Formula	Space group	Method	Result
ordered Mg0.75Zn0.25Al3	P4/mmm, No. 123	DFT (r2SCAN)	mean atoms-in-molecules (AIM) basin volume for Mg 5.8 Å3; mean atoms-in-molecules (AIM) basin volume for Zn 17.3 Å3; mean atoms-in-molecules (AIM) basin volume for Al 19.6 Å3
KLaP4O12	P2_1, No. 4	hybrid DFT (HSE06)	calculated direct gap Eg^dir 7.43 eV; calculated band gap with SOC 7.32 eV
RbKPtSe2	Imm2	r2SCAN+rVV10	n(Rb 4p) per atom summed over filled states 6.0; occupied Rb 4p band centre relative to the VBM -11.25 eV; n(K 3p) per atom summed over filled states 6.0; occupied K 3p band centre relative to the VBM -14.31 eV; n(Pt 5d) per atom summed over filled states 8.8; occupied Pt 5d band centre relative to the VBM -2.52 eV
SrNi4Sn6	I-42m	DFT (r2SCAN)	n(Ni 3d) per atom summed over filled states 9.0; EF-referenced center of mass of the occupied Ni 3d partial DOS -2.25 eV; n(Sn 5s) per atom summed over filled states 1.5; EF-referenced center of mass of the occupied Sn 5s partial DOS -7.75 eV; n(Sn 5p) per atom summed over filled states 2.8; EF-referenced center of mass of the occupied Sn 5p partial DOS -3.56 eV
Sc5SiSe5	C2/m, No. 12	DFT (r2SCAN)	compression modulus 73 GPa
TlSn5Br12	C2/m	r2SCAN+rVV10	NN Sn–Br separation 2.89 Å; NN Tl–Br separation 3.28 Å
C8H12CoN2O4S	Pmc2_1, No. 26	r2SCAN+rVV10 shifted to the HSE06 gap	photon energy at which the direct absorption coefficient reaches 1 μm⁻¹ 6.07 eV; calculated absorption edge offset above Eg 1.37 eV; photon energy at which the direct absorption coefficient reaches 10 μm⁻¹ 7.54 eV; direct optical absorption coefficient α at λ = 589 nm 0.00 per μm; ideal PCE at 0.5 μm absorber thickness (direct transitions only) 0.0 %
Y5Zn2Se2	Cmce, No. 64	DFT (r2SCAN)	zinc electric field gradient (Vzz) 2.70 ×10²¹ V/m²; Zn quadrupolar asymmetry parameter ηQ 0.28; size of the Zn NMR quadrupolar coupling CQ 7.98 MHz; highest ν_NQR(Zn) 2.36 MHz; selenium electric field gradient (Vzz) -2.18 ×10²¹ V/m²; Se quadrupolar asymmetry parameter ηQ 0.80